Relaxed structures from a DFT study of interstitial W at the 90° Shockley partial in Si (Fd-3m)

They can include metastable forms and reference structures, such as a clean host or a free molecule. Learned potentials proposed many of the starting structures, and made any amorphous part.

The defect in the dipole's cell (Si576W, charge +1, net moment 1 μB), relaxed in r2SCAN:
577
Lattice="18.8433 -18.9121 -0.0004 21.0148 18.9121 -0.0003 0 0 15.3992" pbc="T T T"
Si 16.447 -12.994 0.04
Si 23.079 -12.989 0.043
Si 18.664 -12.204 0.036
Si 25.252 -12.155 0.036
Si 11.925 -9.844 0.027
Si 7.475 -6.65 0.048
Si 9.706 -5.784 0.044
Si 30.696 3.429 0.045
Si 30.705 5.844 0.023
Si 32.952 6.665 0.041
Si 26.25 9.067 0.001
Si 28.49 9.863 0.027
Si 15.18 12.15 0.032
Si 21.756 12.212 0.036
Si 17.348 12.992 0.037
Si 23.969 13.003 0.046
Si 21.002 -16.15 0.097
Si 16.544 -15.352 0.079
Si 9.697 -3.368 0.066
Si 31.834 -3.081 0.112
Si 5.069 -2.744 0.105
Si 35.346 2.741 0.095
Si 8.643 2.899 0.128
Si 4.335 3.571 0.099
Si 17.254 15.344 0.087
Si 23.873 15.362 0.088
Si 19.427 16.158 0.093
Si 37.948 -0.398 0.175
Si 2.478 0.405 0.187
Si 35.688 0.393 0.235
Si 4.737 -0.389 0.257
Si 9.09 0.621 0.531
Si 31.323 -0.913 0.704
Si 11.36 0.629 1.422
Si 29.032 -0.526 1.638
Si 15.744 -0.396 1.692
Si 24.656 0.418 1.741
Si 26.441 -3.574 1.824
Si 13.151 -3.473 1.823
Si 19.903 -3.543 1.83
Si 28.649 -2.86 1.787
Si 15.452 -2.742 1.82
Si 22.141 -2.736 1.825
Si 22.4 -0.385 1.773
Si 18.007 0.391 1.758
Si 18.282 2.739 1.817
Si 24.946 2.766 1.842
Si 11.772 2.911 1.784
Si 20.515 3.55 1.833
Si 13.986 3.595 1.803
Si 14.049 5.934 1.843
Si 15.288 -9.845 1.925
Si 21.945 -9.842 1.918
Si 28.517 -9.796 1.867
Si 17.522 -9.059 1.915
Si 24.142 -9.033 1.909
Si 30.736 -6.786 1.867
Si 17.558 -6.694 1.875
Si 24.166 -6.688 1.872
Si 13.086 -5.854 1.877
Si 19.793 -5.903 1.868
Si 26.373 -5.917 1.853
Si 27.23 3.532 1.901
Si 20.626 5.908 1.869
Si 27.314 5.899 1.904
Si 16.258 6.693 1.865
Si 22.856 6.705 1.881
Si 9.682 6.799 1.861
Si 16.284 9.035 1.905
Si 22.896 9.067 1.917
Si 11.901 9.808 1.867
Si 18.478 9.849 1.916
Si 25.126 9.855 1.931
Si 17.685 -16.145 2.013
Si 19.884 -15.348 2.012
Si 13.076 -13.029 1.975
Si 19.781 -12.993 1.967
Si 15.308 -12.219 1.96
Si 21.98 -12.196 1.961
Si 10.813 -9.022 1.955
Si 10.828 -6.617 1.957
Si 32.933 -6.034 1.979
Si 6.319 -5.882 1.978
Si 6.248 -3.51 2.016
Si 35.004 -2.777 2.025
Si 8.469 -2.646 2.027
Si 31.924 2.628 1.995
Si 5.434 2.771 2.034
Si 34.161 3.505 1.996
Si 7.563 3.663 2.039
Si 7.503 5.995 1.968
Si 29.58 6.633 1.962
Si 29.608 9.042 1.951
Si 18.446 12.203 1.958
Si 25.107 12.225 1.965
Si 20.642 13.001 1.966
Si 20.54 15.356 2.011
Si 22.735 16.154 2.02
Si 32.896 -3.713 2.066
Si 1.409 -0.399 2.104
Si 39.012 0.408 2.096
Si 34.62 -0.432 2.172
Si 5.806 0.425 2.204
Si 8.086 -0.309 2.389
Si 32.32 0.285 2.4
Si 12.375 -0.303 3.418
Si 27.978 0.343 3.561
Si 14.67 0.405 3.594
Si 29.64 -3.735 3.738
Si 25.42 -2.741 3.742
Si 12.028 -2.645 3.74
Si 19.079 -0.402 3.693
Si 25.711 -0.393 3.65
Si 21.331 0.411 3.706
Si 14.993 2.749 3.72
Si 17.217 3.531 3.745
Si 10.768 3.758 3.735
Si 18.634 -9.843 3.846
Si 25.223 -9.822 3.839
Si 14.167 -9.049 3.846
Si 20.85 -9.05 3.838
Si 27.42 -9.049 3.795
Si 14.198 -6.667 3.806
Si 20.883 -6.692 3.799
Si 27.423 -6.728 3.78
Si 29.639 -6.044 3.776
Si 16.454 -5.903 3.795
Si 23.097 -5.888 3.793
Si 16.554 -3.54 3.751
Si 23.2 -3.532 3.757
Si 18.817 -2.753 3.753
Si 28.371 2.676 3.787
Si 21.594 2.762 3.759
Si 23.849 3.557 3.771
Si 17.323 5.885 3.784
Si 23.959 5.92 3.804
Si 10.774 6.063 3.774
Si 12.994 6.738 3.773
Si 19.535 6.696 3.798
Si 26.207 6.703 3.83
Si 12.999 9.058 3.794
Si 19.572 9.054 3.835
Si 15.204 9.809 3.84
Si 21.785 9.852 3.847
Si 21.002 -16.15 3.945
Si 16.542 -15.352 3.927
Si 16.448 -12.992 3.891
Si 23.079 -12.99 3.892
Si 18.665 -12.204 3.885
Si 25.252 -12.156 3.886
Si 11.928 -9.848 3.878
Si 7.476 -6.649 3.897
Si 9.707 -5.783 3.894
Si 9.698 -3.367 3.916
Si 35.341 2.748 3.942
Si 30.705 3.375 3.897
Si 4.335 3.57 3.948
Si 30.713 5.795 3.886
Si 32.943 6.663 3.895
Si 26.248 9.077 3.857
Si 28.491 9.864 3.879
Si 15.184 12.136 3.895
Si 21.758 12.211 3.885
Si 17.348 12.992 3.89
Si 23.971 13.003 3.894
Si 17.255 15.345 3.945
Si 23.876 15.362 3.936
Si 19.428 16.158 3.944
Si 31.776 -2.897 3.964
Si 5.071 -2.744 3.953
Si 37.94 -0.399 4.022
Si 2.486 0.407 4.031
Si 8.641 2.899 3.978
Si 4.741 -0.389 4.104
Si 35.674 0.392 4.084
Si 31.309 -0.622 4.376
Si 9.088 0.621 4.38
Si 11.358 0.628 5.272
Si 29.057 -0.61 5.356
Si 15.746 -0.396 5.545
Si 22.401 -0.385 5.63
Si 18.01 0.391 5.615
Si 24.653 0.415 5.59
Si 11.771 2.91 5.634
Si 28.517 -9.796 5.718
Si 30.736 -6.783 5.712
Si 17.56 -6.691 5.726
Si 24.164 -6.692 5.722
Si 13.087 -5.853 5.727
Si 19.794 -5.901 5.72
Si 26.37 -5.923 5.702
Si 26.433 -3.584 5.672
Si 13.152 -3.472 5.673
Si 19.903 -3.542 5.684
Si 28.648 -2.899 5.653
Si 15.454 -2.742 5.671
Si 22.138 -2.735 5.68
Si 18.28 2.739 5.67
Si 24.956 2.759 5.687
Si 20.511 3.55 5.687
Si 27.252 3.505 5.707
Si 13.985 3.596 5.654
Si 14.048 5.935 5.695
Si 20.624 5.909 5.721
Si 27.327 5.882 5.742
Si 16.26 6.685 5.715
Si 22.854 6.706 5.733
Si 9.681 6.8 5.711
Si 11.9 9.812 5.715
Si 13.088 -13.016 5.823
Si 19.782 -12.992 5.817
Si 15.315 -12.208 5.811
Si 21.98 -12.197 5.811
Si 15.293 -9.837 5.776
Si 21.945 -9.843 5.768
Si 17.525 -9.054 5.766
Si 10.813 -9.021 5.804
Si 24.141 -9.036 5.76
Si 10.829 -6.616 5.807
Si 32.921 -5.995 5.807
Si 6.318 -5.879 5.827
Si 7.503 5.994 5.818
Si 29.589 6.635 5.8
Si 16.29 9.022 5.753
Si 29.609 9.041 5.801
Si 22.895 9.069 5.769
Si 18.48 9.845 5.764
Si 25.123 9.862 5.784
Si 18.451 12.199 5.806
Si 25.105 12.23 5.817
Si 20.646 13 5.815
Si 17.688 -16.142 5.861
Si 19.886 -15.347 5.861
Si 32.865 -3.663 5.869
Si 6.247 -3.508 5.866
Si 34.993 -2.766 5.872
Si 8.468 -2.645 5.877
Si 1.417 -0.398 5.945
Si 39.027 0.412 5.932
Si 31.954 2.655 5.851
Si 5.431 2.771 5.885
Si 34.174 3.523 5.856
Si 7.561 3.663 5.89
Si 20.547 15.356 5.858
Si 22.74 16.154 5.867
Si 34.622 -0.42 6.036
Si 5.803 0.425 6.055
Si 8.084 -0.308 6.24
Si 32.34 0.317 6.204
Si 12.373 -0.303 7.268
Si 28.053 0.323 7.345
Si 14.666 0.405 7.443
Si 19.088 -0.402 7.55
Si 25.76 -0.391 7.476
Si 27.42 -9.047 7.646
Si 20.888 -6.688 7.65
Si 27.425 -6.727 7.631
Si 29.644 -6.051 7.63
Si 16.456 -5.901 7.647
Si 23.102 -5.883 7.643
Si 29.655 -3.747 7.6
Si 16.557 -3.538 7.604
Si 23.21 -3.527 7.607
Si 18.821 -2.752 7.607
Si 25.432 -2.734 7.59
Si 12.027 -2.645 7.589
Si 21.345 0.409 7.565
Si 14.991 2.748 7.571
Si 28.389 2.67 7.608
Si 21.601 2.761 7.608
Si 17.214 3.532 7.598
Si 23.858 3.555 7.615
Si 10.768 3.759 7.584
Si 17.322 5.886 7.637
Si 10.774 6.064 7.624
Si 12.992 6.744 7.624
Si 19.533 6.697 7.649
Si 12.997 9.066 7.645
Si 16.456 -12.986 7.741
Si 23.078 -12.99 7.743
Si 18.67 -12.199 7.736
Si 25.251 -12.156 7.737
Si 11.93 -9.843 7.727
Si 18.639 -9.839 7.696
Si 25.223 -9.822 7.689
Si 14.17 -9.045 7.696
Si 20.854 -9.046 7.688
Si 14.201 -6.664 7.657
Si 7.475 -6.646 7.745
Si 9.707 -5.783 7.743
Si 30.72 3.393 7.735
Si 30.715 5.808 7.731
Si 23.963 5.918 7.652
Si 26.213 6.694 7.666
Si 32.947 6.67 7.741
Si 19.571 9.055 7.686
Si 26.25 9.072 7.701
Si 15.204 9.811 7.675
Si 21.784 9.854 7.698
Si 28.49 9.869 7.723
Si 15.185 12.138 7.712
Si 21.757 12.213 7.736
Si 17.351 12.99 7.732
Si 23.969 13.006 7.747
Si 20.996 -16.15 7.798
Si 16.555 -15.345 7.781
Si 9.697 -3.368 7.765
Si 31.79 -2.902 7.803
Si 5.07 -2.744 7.804
Si 35.362 2.758 7.791
Si 8.642 2.9 7.828
Si 4.331 3.57 7.8
Si 17.263 15.342 7.777
Si 23.874 15.364 7.788
Si 19.434 16.158 7.785
Si 37.974 -0.395 7.861
Si 2.477 0.406 7.884
Si 35.733 0.407 7.908
Si 4.736 -0.389 7.955
Si 31.331 -0.622 8.162
Si 9.087 0.622 8.231
Si 11.357 0.629 9.122
Si 29.095 -0.592 9.197
Si 15.742 -0.396 9.393
Si 24.72 0.408 9.441
Si 26.451 -3.572 9.521
Si 13.15 -3.472 9.523
Si 19.913 -3.539 9.535
Si 28.667 -2.878 9.503
Si 15.451 -2.741 9.52
Si 22.153 -2.731 9.532
Si 22.444 -0.384 9.481
Si 18.004 0.392 9.461
Si 18.28 2.74 9.519
Si 24.968 2.758 9.529
Si 11.77 2.911 9.483
Si 27.257 3.504 9.53
Si 13.985 3.596 9.503
Si 20.513 3.551 9.533
Si 14.048 5.935 9.543
Si 15.296 -9.834 9.625
Si 21.947 -9.84 9.619
Si 28.518 -9.794 9.568
Si 17.528 -9.051 9.616
Si 24.144 -9.031 9.61
Si 30.735 -6.773 9.572
Si 17.565 -6.688 9.577
Si 24.171 -6.686 9.572
Si 32.937 -6.029 9.636
Si 13.087 -5.852 9.577
Si 19.799 -5.898 9.571
Si 26.377 -5.912 9.552
Si 20.625 5.909 9.569
Si 27.329 5.881 9.581
Si 16.257 6.694 9.564
Si 22.856 6.707 9.579
Si 29.584 6.653 9.636
Si 9.682 6.801 9.561
Si 16.284 9.035 9.6
Si 22.896 9.069 9.618
Si 29.606 9.051 9.646
Si 11.898 9.819 9.572
Si 18.478 9.849 9.615
Si 25.126 9.857 9.63
Si 17.683 -16.142 9.719
Si 19.882 -15.347 9.717
Si 13.093 -13.01 9.669
Si 19.782 -12.991 9.668
Si 15.319 -12.205 9.66
Si 21.981 -12.195 9.662
Si 10.814 -9.02 9.652
Si 10.829 -6.616 9.657
Si 6.319 -5.881 9.678
Si 32.908 -3.713 9.673
Si 6.246 -3.509 9.717
Si 35.013 -2.772 9.705
Si 8.467 -2.645 9.727
Si 31.963 2.668 9.678
Si 5.432 2.772 9.735
Si 34.18 3.531 9.701
Si 7.561 3.664 9.74
Si 7.503 5.996 9.668
Si 18.447 12.203 9.655
Si 25.107 12.226 9.666
Si 20.642 13.003 9.665
Si 20.541 15.358 9.708
Si 22.735 16.156 9.72
Si 1.412 -0.397 9.805
Si 34.683 -0.419 9.838
Si 39.018 0.411 9.794
Si 32.438 0.335 9.92
Si 5.803 0.425 9.905
Si 8.083 -0.308 10.089
Si 12.372 -0.303 11.118
Si 28.152 0.336 11.248
Si 25.83 -0.386 11.344
Si 14.666 0.405 11.292
Si 25.457 -2.723 11.445
Si 12.026 -2.645 11.439
Si 19.085 -0.402 11.39
Si 21.341 0.409 11.395
Si 14.992 2.749 11.419
Si 28.383 2.687 11.439
Si 17.215 3.535 11.446
Si 10.768 3.759 11.434
Si 18.638 -9.841 11.546
Si 25.227 -9.817 11.539
Si 14.169 -9.046 11.545
Si 20.855 -9.045 11.539
Si 27.423 -9.041 11.496
Si 14.2 -6.665 11.506
Si 20.893 -6.686 11.5
Si 27.432 -6.718 11.48
Si 29.641 -6.015 11.488
Si 16.454 -5.901 11.495
Si 23.11 -5.877 11.493
Si 29.667 -3.698 11.464
Si 16.554 -3.539 11.451
Si 23.228 -3.521 11.46
Si 18.817 -2.752 11.452
Si 21.6 2.761 11.452
Si 30.692 3.424 11.538
Si 23.856 3.556 11.452
Si 17.321 5.89 11.485
Si 23.962 5.918 11.498
Si 10.775 6.064 11.473
Si 12.993 6.741 11.473
Si 19.534 6.698 11.498
Si 26.215 6.688 11.51
Si 12.999 9.062 11.493
Si 19.571 9.056 11.535
Si 15.203 9.816 11.531
Si 21.784 9.853 11.547
Si 21.003 -16.149 11.648
Si 16.536 -15.352 11.639
Si 16.45 -12.992 11.592
Si 23.081 -12.987 11.593
Si 18.667 -12.201 11.587
Si 25.253 -12.152 11.587
Si 11.931 -9.844 11.576
Si 7.475 -6.648 11.598
Si 9.706 -5.784 11.593
Si 9.697 -3.368 11.616
Si 31.85 -2.967 11.592
Si 35.333 2.747 11.648
Si 4.336 3.572 11.649
Si 30.712 5.826 11.559
Si 32.947 6.669 11.587
Si 26.251 9.067 11.551
Si 28.49 9.866 11.574
Si 15.182 12.146 11.569
Si 21.756 12.213 11.585
Si 17.348 12.995 11.586
Si 23.969 13.003 11.596
Si 17.256 15.348 11.631
Si 23.873 15.362 11.638
Si 19.429 16.161 11.64
Si 5.069 -2.744 11.655
Si 37.95 -0.394 11.725
Si 2.481 0.407 11.737
Si 8.641 2.899 11.677
Si 31.496 -0.688 11.796
Si 4.738 -0.389 11.807
Si 35.689 0.396 11.775
Si 9.087 0.621 12.081
Si 11.357 0.629 12.972
Si 29.454 -0.437 13.057
Si 15.745 -0.396 13.241
Si 24.676 0.416 13.245
Si 22.414 -0.385 13.316
Si 18.008 0.392 13.307
Si 11.771 2.911 13.333
Si 28.518 -9.795 13.417
Si 30.735 -6.778 13.413
Si 17.558 -6.696 13.425
Si 24.192 -6.664 13.421
Si 13.086 -5.853 13.426
Si 19.793 -5.903 13.418
Si 26.406 -5.876 13.4
Si 13.15 -3.472 13.372
Si 19.903 -3.544 13.38
Si 26.526 -3.52 13.367
Si 15.451 -2.741 13.369
Si 22.141 -2.735 13.371
Si 28.744 -2.727 13.371
Si 18.282 2.741 13.367
Si 24.952 2.761 13.374
Si 27.243 3.496 13.367
Si 13.986 3.595 13.353
Si 20.516 3.551 13.381
Si 14.049 5.934 13.393
Si 20.626 5.909 13.418
Si 27.32 5.875 13.434
Si 16.257 6.695 13.415
Si 22.857 6.705 13.428
Si 9.683 6.8 13.41
Si 11.901 9.814 13.416
Si 13.069 -13.043 13.52
Si 19.785 -12.988 13.517
Si 15.303 -12.226 13.509
Si 21.985 -12.189 13.511
Si 15.285 -9.849 13.474
Si 21.955 -9.831 13.468
Si 17.52 -9.061 13.465
Si 10.812 -9.022 13.501
Si 24.154 -9.016 13.459
Si 10.828 -6.617 13.506
Si 32.931 -6.019 13.503
Si 6.318 -5.881 13.528
Si 32.904 -3.693 13.528
Si 31.87 2.628 13.452
Si 7.504 5.995 13.517
Si 29.578 6.638 13.477
Si 16.284 9.036 13.453
Si 29.605 9.045 13.5
Si 22.895 9.068 13.467
Si 18.478 9.849 13.464
Si 25.126 9.855 13.479
Si 18.446 12.202 13.505
Si 25.106 12.225 13.515
Si 20.642 13.002 13.516
Si 17.689 -16.142 13.564
Si 19.888 -15.345 13.563
Si 6.246 -3.509 13.567
Si 35.01 -2.76 13.568
Si 8.467 -2.645 13.577
Si 39.017 0.411 13.645
Si 5.434 2.771 13.585
Si 34.133 3.483 13.574
Si 7.563 3.663 13.59
Si 20.539 15.357 13.559
Si 22.734 16.155 13.57
Si 1.411 -0.398 13.654
Si 34.623 -0.413 13.733
Si 32.332 0.282 13.699
Si 5.803 0.425 13.756
Si 8.084 -0.308 13.94
Si 12.374 -0.303 14.967
Si 14.668 0.405 15.141
W 30.273 0.912 15.065
Si 19.083 -0.402 15.239
Si 25.667 -0.424 15.173
Si 21.337 0.41 15.246
Si 27.883 0.384 15.227
Si 27.42 -9.048 15.344
Si 20.884 -6.693 15.347
Si 27.422 -6.727 15.329
Si 29.637 -6.052 15.331
Si 16.453 -5.904 15.344
Si 23.1 -5.89 15.339
Si 29.641 -3.741 15.29
Si 16.554 -3.54 15.3
Si 23.2 -3.537 15.299
Si 18.817 -2.753 15.3
Si 25.43 -2.769 15.28
Si 12.027 -2.645 15.289
Si 14.993 2.748 15.269
Si 21.601 2.761 15.304
Si 17.216 3.534 15.295
Si 23.859 3.556 15.31
Si 10.77 3.759 15.284
Si 17.322 5.889 15.335
Si 10.776 6.064 15.323
Si 12.994 6.74 15.322
Si 19.535 6.697 15.347
Si 12.999 9.062 15.342
Si 18.635 -9.844 15.395
Si 25.223 -9.821 15.388
Si 14.167 -9.05 15.395
Si 20.851 -9.05 15.387
Si 14.198 -6.668 15.355
Si 28.29 2.75 15.353
Si 23.962 5.918 15.35
Si 26.213 6.688 15.366
Si 19.571 9.056 15.385
Si 15.202 9.819 15.384
Si 21.784 9.853 15.396
